We ran r²SCAN on the (111) face of L21 Cu2MnIn (terminated by a half layer of Mn over Cu) and found that its work function is 3.85 eV. We ran r²SCAN+U on the (0001) face of CoPtF6 (space group R-3, No. 148) (terminated by a half layer of Co over 3 F, from the bulk band edges) and found that its CBM depth below vacuum is 6.89 eV. We ran r²SCAN on the (110) face of frankdicksonite (BaF2) (terminated by a half layer of BaF2 over BaF2) and found that its out-of-plane displacement of outer barium atoms (positive away from the slab centre) is -0.17 Å and its out-of-plane displacement of outer fluorine atoms (positive away from the slab centre) is -0.09 Å. We ran r²SCAN on the (01-1) face of Rb4CuSi2O7 (space group P-1, No. 2) (terminated by O over Rb, from the bulk band edges) and found that its ionization energy is 3.86 eV.